Compound  Symmetry  Method  Result
rhombohedral RhAcSr3O6  R-3c  r²SCAN shifted to the HSE06 gap  real part of the refractive index at 589 nm with the electric field perpendicular to c 2.09; refractive index n in the crystallographic c direction at λ = 589 nm 2.16
K2NiF4-type Ca2SiO4  -  r²SCAN  electron effective mass for density of states calculations 0.63 m_e; conduction-band effective DOS at room temperature 1.3e+19 cm^-3; spacing of the two lowest CBs 1.48 eV; m_h* 1.2 m_e; hole DOS mass m_dh 3.6 m_e; effective density of states in the valence band at room temperature 1.7e+20 cm^-3
Rb3HgNp3S8  C2/m  r²SCAN+rVV10  neptunium 5f band centre (filled states only, Fermi level at zero) -1.15 eV; 3p-projected electron count per S site in the occupied bands 4.7; sulfur 3p band centre (filled states only, Fermi level at zero) -2.80 eV
orthorhombic Zn6AgRh5  Immm  r²SCAN  400–700 nm absorption cross section per volume of a sphere in water in the small-particle limit 19 μm²/μm³; 700–1350 nm absorption cross section per volume of a sphere in water in the small-particle limit 6.9 μm²/μm³
LaAuAl4Si2  R-3m  r²SCAN  5d-projected electron count per La site in the occupied bands 2.1; lanthanum 5d band centre (filled states only, Fermi level at zero) -2.74 eV; 4f-projected electron count per La site in the occupied bands 0.2; lanthanum 4f band centre (filled states only, Fermi level at zero) -1.91 eV; 5d-projected electron count per Au site in the occupied bands 9.5; gold 5d band centre (filled states only, Fermi level at zero) -6.71 eV
monoclinic MoTiGe4  C2/m  r²SCAN  imaginary part of the dielectric constant due to interband transitions at 3 eV 26; imaginary part of the dielectric constant due to interband transitions at 5 eV 17
monoclinic Ac2PmRb3Se6  C2/m  r²SCAN+rVV10  effective mass of electrons 0.56 m_e
monoclinic C6H8I4N4Pb  C2/c  HSE  calculated direct band gap 2.38 eV; calculated band gap with SOC 1.53 eV; calculated minimum direct band gap with spin-orbit coupling 1.53 eV